Simulation summary

1. thermal atomic layer deposition of Al3Sc from ScI3, followed by AlCl3 and then H2, on the mixed Al/Sc-terminated Al3Sc(111) surface, doses: 10 Pa for 2 s then 100 Pa for 10 s then 100 Pa for 10 s, with 5 s purges: a mean-field microkinetic model on rev-vdW-DF2 (worse than guessing on published processes) (remark: this model missed its lab check; saturation is unsure, as dense layers rebuild the surface; etching; that may be false, as this functional puts deposition too far uphill; the outcome rests on a by-product's vapour pressure, which is very unsure; growth may be false, as a reactant would probably just condense) net number of Al atoms deposited per unit area per cycle at 300 °C -3.7 atoms/nm², net number of Sc atoms deposited per unit area per cycle at 300 °C -1.2 atoms/nm²
2. AlAuLa in Pnma, r²SCAN geometry, b < c < a setting: PBEsol + Boltzmann transport with a constant mean free path (remark: not checked against measurements) [ρ(B) − ρ(0)]/ρ(0) (orbital, B ⊥ J, mean of three axes, Bλ = 100 T nm) 3.1 %, [ρ(B) − ρ(0)]/ρ(0) (orbital, B ⊥ J, mean of three axes, Bλ = 1000 T nm) 67 %, longitudinal orbital magnetoresistance Δρ/ρ at Bℓ = 100 T nm, averaged over three axes 1.4 %, longitudinal orbital magnetoresistance Δρ/ρ at Bℓ = 1000 T nm, averaged over three axes 29 %
3. intermediate of the gas-phase reaction HfCpCl3 + SiH3OSiOSiH3 → Hf(SiCl(OSiH3)2)CpCl2, singlet, with both the old and the new bonds; second reactant: a molecular model of a twofold Si, which is a silylene; surface modeled: silica: ωB97X-D3(BJ) ΔS(298 K, 1 bar) relative to separated reactants -227.4 J/(mol K), length of the shorter additional bond between the reactants (Hf-O) 2.25 Å, Hf-O Mayer bond index for the shorter of the additional bonds between the reactant fragments 0.35, hafnium–oxygen interatomic distance (longer additional reactant–reactant bond) 2.28 Å, bond order (Mayer) of the longer extra hafnium–oxygen bond joining the two reactants 0.32, Σq_Hirshfeld (atoms of reactant 1) 0.04 e
4. reaction Ru(Me-amd)* + H* → Ru* + HMe-amd* on Al-terminated RuAl(100), HMe-amd: N,N'-dimethylacetamidine, Me-amd: N,N'-dimethylacetamidinate: rev-vdW-DF2 (remark: this method puts whole depositions too far uphill) reaction energy E_rxn, non-interacting separate adsorbates -0.15 eV
5. (2×1) dimer reconstruction of silicon (100) bearing one chemisorbed hydrogen atom on each dimer atom, reaction Si-H* + SiH3(NSi2H6) → Si-SiH3* + disilazane (ligand exchange on a hydrogen-ended surface), 1.18 nm² surface cell: HSE06-D3(BJ)//r2SCAN+rVV10 (remark: its k-points omit Γ, so the gap may be too wide) calculated energy gap of the unreacted thin slab including surface states 2.12 eV, vacuum-aligned highest occupied eigenvalue of the initial slab -5.50 eV, E_LUMO − E_vac of the slab before reaction -3.38 eV, calculated HOMO–LUMO gap of the thin slab at the TS (including surface states) 1.98 eV, calculated band gap of the thin slab after the reaction step (surface states included, any gas-phase product removed) 2.13 eV, highest occupied level of the slab relative to the vacuum level after the reaction and removal of any gaseous product -5.52 eV
6. low-density amorphous InGaZnO4 (4.75 g/cm³), O atom (bonded to 1 In, 1 Ga and 2 Zn; 3.26 Å from the defect) at interstitial H (charge +1; as a hydroxyl; nearest metals Zn at 2.3 Å, Zn at 2.4 Å, In at 2.6 Å, Zn at 2.7 Å and Ga at 2.9 Å): HSE06 on r2SCAN geometries (remark: such values missed their lab check; a learned potential made the glass) ¹⁷O quadrupole coupling C_Q (eQV_zz/h) 3.39 MHz
7. ZnO:H (P6₃mc) with [H] = 8.8×10²⁰ cm⁻³ (2.08% of O sites), regular array of uncharged dopant atoms, r2SCAN-optimized cell of the undoped host, site point group 3m, spin-orbit effects omitted: LAK on r2SCAN geometries (remark: not checked against measurements; another form is close in energy, and other methods may prefer it) ratio of free-electron concentration to dopant concentration 1
8. N interstitial at the coincidence-lattice interface between Si-terminated CoSi2(111) and Ru(0001), A = 0.86 nm² per solute, coincidence lattice of 7:13 surface meshes, azimuthal rotation 5.2°, Ru strained by 2% and 2%: r2SCAN (remark: not checked against measurements; an idealized interface, with no sites tried inside the Ru; the conductor would break within itself first) free-surface segregation energy from an interstitial site in bulk CoSi2 (negative if bound), solute on the CoSi2 fracture surface -1.22 eV
9. wurtzite ZnO, oxygen divacancy, net magnetization 0 μB (q = +2), 1 μB (q = +1): DD-r2SCAN (remark: one charge is never the lowest (negative U); such values missed their lab check) lattice relaxation energy in charge state +2, starting from the relaxed structure of charge state +1 1.19 eV, Huang-Rhys parameter for charge state +2, from the relaxed geometry of charge state +1 71, effective phonon energy at charge +2, +2/+1 configuration coordinate 14 meV, effective phonon energy at charge +1, +2/+1 configuration coordinate 15 meV, spectral width of the emission at T = 0 K (h⁺ capture, initial q = +1) 0.40 eV
10. the gas-phase ion-pair formation e⁻ + SiH3(hfac) → SiH3⁺ + hfac⁻ + e⁻, hfac: hexafluoroacetylacetonato: ωB97M-V//ωB97X-D3(BJ) (remark: not checked against measurements) minimum energy thermochemically required for the reaction at 0 K 8.15 eV
11. a-Al2O3 with 7.2 F/nm², reaction F* + SiMe3(NMe2) → NMe2* + SiMe3F (SiMe3(NMe2) = (dimethylamino)trimethylsilane), 1.11 nm² surface unit cell: r2SCAN+rVV10 (remark: one patch of a glass that a learned potential made; other bonds change too; the slab has a lower form) d_TS(Si–F) of the bond formed in the reaction 1.86 Å, d_TS(N–Al) of the bond formed in the reaction 1.85 Å, d_TS(Si–N) of the bond cleaved in the reaction 2.51 Å, d_TS(F–Al) of the bond cleaved in the reaction 1.79 Å, lower limit of the transition-state imaginary frequency 130 cm-1, ZPE correction to the transition-state energy, relative to the separated reactants 0.08 eV
12. monoclinic ZrO2, pair made of the H interstitial and a C substitutional on O, charge +3, at a 3-fold site of O, C1 symmetry, local vibrational mode: the 2nd highest of 5, a bend or wag of H across its bond to C: RPBE at r2SCAN's lattice harmonic vibrational wavenumber 1382 cm-1
13. F in place of one Si atom 1.9 Å below the Si-terminated PtSi(011) surface, axes b < a < c: rev-vdW-DF2 (remark: metastable, as a structure with a displaced host atom lies over 1 eV lower) h_F above the clean-surface top atomic plane -2.13 Å, F displacement from the ideal lattice site 0.76 Å, distance between F and the closest Pt atom 2.29 Å, Bader charge of the fluorine atom -0.68 e, greatest distance moved by a host atom 0.53 Å
14. the reaction Mo(Cp)* + H* → Mo* + CpH* on Si-terminated Mo3Si(110): rev-vdW-DF2 (remark: this method puts whole depositions too far uphill) reaction energy E_rxn, non-interacting separate adsorbates 1.74 eV
15. clean tungsten (110) surface, tetrakis(dimethylamido)zirconium adsorbed on a full inhibitor layer of (dimethylamino)trimethylsilane (bound by SiMe3(NMe2) → SiC5H14N* + ½ H2; 2.0 per nm²), 1.48 nm² surface unit cell: rev-vdW-DF2//r2SCAN+rVV10 (remark: not checked against measurements) adsorption energy for molecular (undissociated) adsorption, negative if favourable -0.58 eV
16. clean molybdenum (110) surface, reaction Hf(NMe2)4 → Hf(NMe2)3* + NMe2* (Hf(NMe2)4 = tetrakis(dimethylamido)hafnium), in-plane cell area 1.12 nm², pressure of the gas 10 Pa: transition-state theory on r2SCAN+rVV10 (remark: this method missed its lab check on sticking probabilities; a higher saddle may lie on the way; the product can fall back, so it assumes a further step that takes 1 s; with estimated vibrations) log10 of the net rate per site in s⁻¹ at 150 °C, ignoring competing reactions 2.8, log10 of the net rate per site in s⁻¹ at 250 °C, ignoring competing reactions 2.3, log10 of the net rate per site in s⁻¹ at 350 °C, ignoring competing reactions 2.0, log10 of the net rate per site in s⁻¹ at 450 °C, ignoring competing reactions 1.7